Crystal & Symmetry & Case & Method & Result \\
\hline
Sr6Fe(CN2)2N3 & P2_12_12, no. 18 & - & r²SCAN & net magnetic moment μ 0.00 μB/atom \\
Sc3Cu4Ge4 & Immm & gap: HSE06, wavelength: 365, period: 100, width: 30, height: 150 & Meep, on PBEsol & wire grid polarizer contrast ratio at 365 nm 31.5 dB; transmittance of the wire-grid polariser at a wavelength of 365 nm 66 % \\
SrIn2 & P6_3/mmc, no. 194 & - & r²SCAN & density 5.90 g/cm³; energy relative to the most stable decomposition products -101 meV/atom; atomization energy per atom 2.82 eV per atom; D(EF) 0.11 per eV per atom \\
(11-23)-oriented In3VO6 surface & R-3, no. 148 & - & r²SCAN & surface energy γ 1.17 J m⁻² \\
YBi2O4I & P4/mmm & - & the Bethe-Salpeter equation for an X-ray absorption spectrum (on r2SCAN's bands) & X-ray absorption cross section at the first maximum of the oxygen K edge from the Bethe–Salpeter equation 2.21 Mb \\
GTOS & I4/mmm, no. 139 & - & r²SCAN & phonon mean-free-path at a normalised accumulated thermal conductivity of 0.5 at 300 K (Peierls–Boltzmann equation, r²SCAN) 31.6 nm; proportion of heat-carrying phonon scattering due to four-phonon interactions in an r2SCAN BTE calculation at 300 K 5.8 % \\
BeCdSn2P4 & I-4, no. 82 & - & r²SCAN & density 4.44 g/cm³; energy relative to the most stable decomposition products 28 meV/atom; atomization energy per atom 3.33 eV per atom \\
Cu3SiSe4 & I-42m & (001) surface & r²SCAN & surface energy γ 0.49 J m⁻² \\